DFT results

* Ti(OiPr)4 adsorbed on Ge(100)-(2×1), with one OH and one H on each dimer, and every OH on the same side of the row, coverage 0.39 per nm², reacted: TiC12H29O5 (with OH from the surface, on Ge): rev-vdW-DF2//r2SCAN+rVV10 (remark: not checked against measurements; other products may be lower) reactive chemisorption energy, gas-phase reference (negative = exothermic) -1.05 eV